Calculated properties

rhombohedral In2Ga3As5 (11-20) surface in #160, 8.2 Å film by DFT-PBEsol -> EA 4.0 eV
demicheleite-(Br) (BiSBr), Bi-site Pb, 12.5% Pb by PBE+D3(BJ) -> unit-cell edge length a 8.200 Å, b lattice parameter 4.075 Å, c-axis length 9.557 Å, average distance from the dopant site to its 5 nearest neighbors 2.905 Å, lattice volume change on a per-atom basis -0.376 %
W3Mo2 in Fmmm, (010) surface, 8.9 Å film by DFT-PBEsol -> electronic DOS in a window of about ±0.2 eV centered on the Fermi energy 0.826 states/eV per atom
monoclinic CuAg2TeS3Cl in #8 by DFT-PBE -> mean interatomic distance between copper and its 4 nearest neighbouring atoms 2.335 Å, mean interatomic distance between silver and its 4 nearest neighbouring atoms 2.597 Å
CsCl-type FeAl (110) surface, 6.0 Å film by PW91 -> workfunction 4.7 eV
orthorhombic CsAlBr4 (001) surface in #62, 5.1 Å film by HSE06@PBE -> EA 2.0 eV
trigonal GaInAsSb (11-20) surface in #156, 8.6 Å film by DFT-HSE06 -> EA 3.6 eV
YNi4B in P6/mmm by DFT-PBEsol -> ΔHf -0.5 eV per atom
orthorhombic ZrTiSi2 (010) surface in #26, 5.2 Å film by DFT-PBE -> electronic DOS in a window of about ±0.2 eV centered on the Fermi energy 1.218 states/eV per atom
trigonal InGaS2 in #164, ultrathin sheet, 2 layers by HSEsol -> calculated band gap Eg 2.4 eV
Ni3In2Sb2 in Cm, (010) surface, 8.1 Å film by DFT-r2SCAN -> electronic DOS in a window of about ±0.2 eV centered on the Fermi energy 0.505 states/eV per atom
trigonal Ga2BAs3 (11-20) surface in #156, 5.8 Å film by DFT-r2SCAN -> surface energy 0.7 J/m²
TiTaSi4 in Amm2, (010) surface, 5.3 Å film by DFT-PBE -> electronic DOS in a window of about ±0.2 eV centered on the Fermi energy 0.635 states/eV per atom
trigonal InGaPAs in #156 by GFN1-xTB (tight binding) -> C44 21.79 GPa, polycrystalline Poisson's ratio ν (Hill average) 0.316, isotropic aggregate VP 4.511 km s⁻¹, polycrystalline shear wave velocity 2.341 km s⁻¹, Debye temperature from elastic constants 268.9 K
monoclinic CdSb4 (001) surface in #14, 4.5 Å film by RPBE -> EA 3.4 eV
orthorhombic LaVN2F2 (110) surface in #74, 5.3 Å film by DFT-PBEsol -> EA 3.8 eV